DFT results

* a-InGaZnO₄ at a low density of 4.75 g/cm³, Zn atom (bonded to 4 O; 3.90 Å from the defect) at interstitial H (charge +1; as a hydroxyl; nearest metals In at 2.6 Å, In at 2.7 Å, Zn at 3.0 Å, Zn at 3.6 Å and Zn at 3.8 Å): LAK on r2SCAN geometries (remark: such values missed their lab check; a learned potential made the glass) quadrupole coupling C_Q of ⁶⁷Zn 24.1 MHz